Simulation summary

According to PBE0-D3(BJ)//ωB97X-D3(BJ), the gas-phase dissociative electron attachment e⁻ + Me2S → CH3SCH2⁻ (rearranged) + H (parent molecule: dimethyl sulfide) (remark: not checked against measurements) has a thermochemical threshold E_th(0 K) of 1.70 eV.